Computed values

With DFT-PBEsol, we obtain for a two-dimensional crystal of V2Te2P an electron work function of 4.53 eV.
Calculations on a sheet of CuCl2 (+1% biaxial strain in its plane) with DFT-PBEsol (remark: doubtful) yield an electron work function of 6.44 eV.
Calculations on a two-dimensional crystal of MoReS4 (+1% uniaxial strain along a shortest lattice vector, other dimensions held) with DFT-PBEsol yield an electron work function of 4.49 eV.
With DFT-PBE, we obtain for a sheet of ZrSnSe4 (+1.2% uniaxial strain in its plane, at right angles to a shortest lattice vector) an electron work function of 5.90 eV.
With vdW-DF-cx, we obtain for a sheet of WReO6 (remark: doubtful) an electron work function of 5.90 eV.
Calculations on a sheet of HfVS4 (+1.6% uniaxial strain in its plane, at right angles to a shortest lattice vector) with DFT-PBE yield an electron work function of 5.96 eV.
With DFT-r2SCAN, we obtain for a two-dimensional crystal of NiSBr an electron work function of 5.35 eV.
Calculations on a sheet of ZrTiTe4 (+1.5% biaxial strain in its plane) with DFT-PBEsol yield an electron work function of 4.95 eV.
Calculations on a sheet of PbGeCTe (+1% biaxial strain in its plane) with DFT-PBEsol (remark: doubtful) yield an electron work function of 3.40 eV.
Calculations on a two-dimensional crystal of SnSTe (-0.5% biaxial strain in its plane) with DFT (LDA) (remark: doubtful) yield an electron work function of 5.95 eV.
With DFT-r2SCAN, we obtain for a sheet of HfTaS2Te2 an electron work function of 4.70 eV.
Calculations on a two-dimensional crystal of MoSeTe (+1.5% biaxial strain in its plane) with DFT-PBE yield an electron work function of 4.64 eV.
Calculations on a two-dimensional crystal of HfSnZr2Te8 with HSE03 (remark: doubtful: this k-mesh is coarse for a metal) yield an electron work function of 5.08 eV.
Calculations on a two-dimensional crystal of VS2 with DFT-r2SCAN yield an electron work function of 5.51 eV.
Calculations on a two-dimensional crystal of FeTe with DFT-PBE yield an electron work function of 4.25 eV.
With DFT (LDA), we obtain for a two-dimensional crystal of FeNiO4 an electron work function of 7.72 eV.
Calculations on a two-dimensional crystal of VWSe4 with DFT (LDA) (remark: doubtful) yield an electron work function of 5.58 eV.
With DFT-r2SCAN, we obtain for a sheet of TiSSe (remark: doubtful) an electron work function of 5.51 eV.
With DFT (LDA), we obtain for a sheet of CeTe3 (+1% biaxial strain in its plane) an electron work function of 4.91 eV.
With rev-vdW-DF2, we obtain for a two-dimensional crystal of Ti3Se4Te2 (remark: doubtful) an electron work function of 5.57 eV.
Calculations on a two-dimensional crystal of NbSe2 with DFT-PBE yield an electron work function of 5.51 eV.
With DFT-PBE, we obtain for a two-dimensional crystal of TiReS4 an electron work function of 5.81 eV.
Calculations on a sheet of HgGaSSe (-1% biaxial strain in its plane) with DFT (LDA) (remark: doubtful) yield an electron work function of 5.93 eV.
With PBE+D4, we obtain for a two-dimensional crystal of Al2Te3 an electron work function of 5.31 eV.